| formula | space group | functional | remark | magnetic moment [μB/atom] |
|---|---|---|---|---|
| Y7Pd2Au | Cmc21 | BEEF-vdW | - | 0.28 |
| hexagonal lanthanum oxysulphide | - | r²SCAN+rVV10 | - | 0.00 |
| CaY4AgAlBi | Ima2 | DFT (r2SCAN) | - | 0.00 |
| ordered CuAlTe1.5S0.5 | C2 | r²SCAN+rVV10 | - | 0.00 |
| PdInTe4 | P2/m | r²SCAN+rVV10 | - | 0.00 |
| molybdenum tetraboride | P63/mmc | DFT (r2SCAN) | - | 0.00 |
| LiZn5Ti12O30 | Cm | DFT (r2SCAN) | the magnetic order is undecided | 0.02 |
| Y3O3BrF2 | P-3m1 | r²SCAN+rVV10 | - | 0.00 |